{"compound": "OH adsorbed on amorphous SiO2 with 4.1 OH per nm²", "system": "molecular adsorption, coverage 0.69 nm⁻²", "method": "r2SCAN+rVV10", "remark": "distant slab atoms move, so it may depend on the cell's size; one small patch, and a learned potential made the glass; the surface is metastable, as it has a lower form; a bond of the surface opens", "surface distortion energy [eV]": 5.96, "adsorbate contribution to the deformation energy [eV]": 0.00, "interaction energy of the strained adsorbate and surface in the distortion/interaction analysis [eV]": -6.84, "non-local van der Waals contribution to the adsorption energy [eV]": -0.06, "adsorption-induced change in zero-point energy [eV]": 0.17, "highest adsorbate harmonic frequency [1/cm]": 3561}